Simulation summary

Within GLLB-SC, Pd3S4Cl2 (C2/m) is found to have a theoretical excess of the least direct gap over the band gap in GLLB-SC of 0.47 eV.

InSn2I5 (I4/mcm) was studied in GLLB-SC, where its theoretical excess of the least direct gap over the band gap in GLLB-SC equals 0.15 eV.

CuCoSe2Br4 (Fdd2) was studied in GLLB-SC, where its theoretical excess of the least direct gap over the band gap in GLLB-SC equals 0.03 eV.

BaAl2Se4 (I422) was studied in GLLB-SC, where its theoretical excess of the least direct gap over the band gap in GLLB-SC equals 0.12 eV.